DFT results

| formula | case | method | remark | Ni 2p3/2 CLS relative to the substrate component [eV] | Ni 2p3/2 XPS shift due to initial-state effects, measured from the substrate's own peak [eV] | final-state term of ΔEB(Ni 2p3/2) relative to the substrate peak [eV] |
|---|---|---|---|---|---|---|
| bare Pnma-NiSi(010) (shortest cell edge along b) | surface Ni atom (bonded to 4 Si, and to W of the adsorbate; 0.1 Å above the adsorbate-free surface's top heavy atom) beside intact adsorbed W(NtBu)2(NMe2)2, coverage 0.44 per nm² | r2SCAN ΔSCF on r2SCAN+rVV10 geometries | its lab check passed, but had no case like this; the thin slab distorts; the surface is metastable, as it has a lower form; partly dissociated, with a bond stretched by over 18% | -0.43 | -0.39 | -0.04 |